[r²SCAN molecular dynamics] rearranged form of amorphous Al2O3 with F, then modified (O replaced by 2 F: 1.8 per nm²), recoil ejection of AlF from the surface, kick along the outward normal to the group AlF as a whole, which has 1 Al-O and 3 Al-F bonds to the surface and whose Al lies 1.46 Å below the highest atom, 1.11 nm² cell at 0 K, one trajectory after a recoil of 13.15 eV, the departing fragment being the kicked atoms with any ligands that hung on them, less any that have broken away (remark: a learned potential made the glass): rise of the departing fragment at 100.76 fs = 3.55 angstrom, rise of the departing fragment at 121.87 fs = 4.05 angstrom
[r²SCAN molecular dynamics] rearranged form of bare monoclinic HfO2(001), then modified (O replaced by 2 Cl: 2.8 per nm²), recoil ejection of HfCl2 from the surface, kick along the outward normal to the group HfCl2 as a whole with ligands that it shared with its neighbours, which has 3 Hf-O and 2 Cl-Hf bonds to the surface and whose Hf lies 2.27 Å below the highest atom, 1.06 nm² cell at 0 K, one trajectory after a recoil of 11.56 eV, the departing fragment being the kicked atoms with any ligands that hung on them, less any that have broken away (remark: may be off, as the trajectory didn't conserve energy well): rise of the departing fragment at 245.04 fs = 3.51 angstrom, rise of the departing fragment at 317.03 fs = 4.00 angstrom
[r²SCAN molecular dynamics] Si₀.₅Ge₀.₅(100)-(2×1):H, one H per dimer atom, with an added O areal density of 1.6 nm⁻², recoil ejection of SiO2 from the surface, kick along the outward normal to the group SiO2 as a whole with ligands that it shared with its neighbours, which has 1 Si-Si, 1 Si-Ge and 2 O-Si bonds to the surface and whose Si lies 2.70 Å below the highest atom, 1.22 nm² cell at 0 K, one trajectory after a recoil of 13.35 eV, the departing fragment being the kicked atoms with any ligands that hung on them, less any that have broken away: rise of the departing fragment at 102.41 fs = 3.53 angstrom, rise of the departing fragment at 127.91 fs = 4.01 angstrom, rise of the departing fragment at 160.91 fs = 4.51 angstrom, rise of the departing fragment at 220.91 fs = 6.42 angstrom, rise of the departing fragment at 222.41 fs = 6.44 angstrom, rise of the departing fragment at 223.91 fs = 6.47 angstrom